{"compound": "β-Si3N4 (0001) facet functionalized with NH2 at 6.0/nm² and NH at 6.0/nm²", "system": "N atom (in AlCl2H5HfN3; bonded to H, Al and Hf; donating an H bond to N) of the adsorbed product of the step Hf-N-H* + AlCl3 → Hf-N-AlCl2* + HCl (earlier: HfCl4 binds at N-H and loses Cl as HCl, then NH3 replaces the grafted group's Cl with NH2, releasing HCl (three times)), coverage 0.67 per nm²", "method": "HSE06 ΔSCF on r2SCAN+rVV10 geometries", "remark": "its lab check passed, but had no case like this; the product may have lower forms", "N 1s core ionization energy (relative to the vacuum level of the surface with no adsorbate, calibrated using one experimental peak) [eV]": 399.65, "EB(N 1s) − EB(substrate N 1s) [eV]": -0.79}
{"compound": "an S vacancy near the interface of amorphous HfO2 on monolayer MoS2", "system": "1.5 Å into the monolayer MoS2 from interface 2, at a site bonded to 3 Mo", "method": "HSE06+D3(BJ)", "remark": "one site in one model; this method missed its lab check", "(+1/0) charge transition level above the VBM of monolayer MoS2 [eV]": 0.18, "transition level below conduction band of monolayer MoS2 (+1/0) [eV]": 1.94, "ε(+1/0) − E_VBM, a-HfO2 [eV]": 1.10, "trap level (+1/0) below EC of a-HfO2 [eV]": 4.46}
{"compound": "gas-phase dissociative electron attachment e⁻ + Al(SiMe3)Cl → AlCl⁻ + SiMe3", "method": "B2GP-PLYP-D3(BJ)//ωB97X-D3(BJ)", "remark": "not checked against measurements", "thermochemical threshold Eth(0 K) [eV]": 1.01}
{"compound": "w-AlN", "system": "V(Al)-Y(Al) complex, net spin 1 μB at charge -2 and 0 μB at charge -3, in a metastable form at charge -3", "method": "DD-r2SCAN", "total mass-weighted distortion ΔQ (-2/-3) [amu^½ Å]": 2.21, "max. atomic displacement, -2/-3 [Å]": 0.33}
{"compound": "Zn_Sn point defect in suspended monolayer SnO", "method": "HSE", "remark": "not checked against measurements", "formation energy when neutral (from hcp Zn and α-Sn) [eV]": 0.05}
{"compound": "HfBi2", "space_group": "No. 58", "system": "axes c < a < b", "method": "r²SCAN", "remark": "without dispersion, so weakly bound layers or chains may lie too far apart", "a-axis length [Å]": 10.249, "b-axis lattice constant [Å]": 15.643, "lattice parameter c [Å]": 4.025}
{"compound": "Mg_W defect in a free-standing 2H-WS2 monolayer", "method": "r2SCAN+rVV10+SOC", "remark": "such values missed their lab check", "double acceptor level (−2/−1) above Ev [eV]": 1.85, "double acceptor level (−2/−1) below Ec [eV]": -0.14, "(-1/-2) transition level referenced to vacuum [eV]": -3.87}
{"compound": "adsorbate-free (111) surface of CoSi2 with Si/Co/Si as its top three atomic layers", "system": "O atom (bonded to 2 Si of the surface) of reacted O3 (split into 2 × O (on Si) and O (on Co and Si)), coverage 0.91 per nm²", "method": "r2SCAN on r2SCAN+rVV10 geometries", "remark": "other products may be lower", "Bader atomic charge q(O) in the electronic ground state [e]": -1.61, "QTAIM charge of O in the presence of the core hole, including the hole's charge [e]": -0.97, "increase in the adsorbate's Bader electron population with the core hole (an overestimate of the charge transfer)": 0.38}
{"compound": "Al(C2H5)Br2 adsorbed on Al-terminated Al3Ti(110)", "method": "r2SCAN+rVV10//rev-vdW-DF2", "remark": "the same calculation in rev-vdW-DF2 missed its lab check; some starts fell apart, so it may be short-lived", "adsorption energy, with more negative values meaning stronger binding [eV]": -2.01, "formation energy relative to Al(s), HBr(g), CH4(g) and H2(g) [eV]": -2.68}
{"compound": "wurtzite GaN", "system": "H(i)-V(Ga) complex, charge -2, Cs symmetry, local vibrational mode: the 2nd highest of 4, a bend or wag of H across its bond to N", "method": "r²SCAN", "harmonic vibrational wavenumber [1/cm]": 1043, "harmonic vibrational frequency with one ¹⁴N atom 1.03 Å from the defect's H replaced by ¹⁵N [1/cm]": 1041}
{"compound": "a-InGaZnO4 (cooling rate 3 K/ps)", "system": "O atom (bonded to 2 In and 2 Zn at 1.97 to 2.21 Å), defect-free, quenched sample 8", "method": "HSE06 on r2SCAN geometries", "remark": "such values missed their lab check; a learned potential made the glass", "¹⁷O quadrupolar coupling constant C_Q [MHz]": 1.16}
{"compound": "isolated neutral Tc–Pb atom pair", "system": "lowest electronic state found, relative to the separate atoms", "method": "scalar-relativistic Hartree-Fock", "remark": "not checked against measurements", "pair potential V(r) at r = 0.4 Å [eV]": 7996.7, "pair potential V(r) at r = 0.45 Å [eV]": 5585.8, "pair potential V(r) at r = 0.5 Å [eV]": 4013.5, "pair potential V(r) at r = 0.6 Å [eV]": 2226.7, "pair potential V(r) at r = 0.7 Å [eV]": 1298.0, "pair potential V(r) at r = 0.8 Å [eV]": 770.5}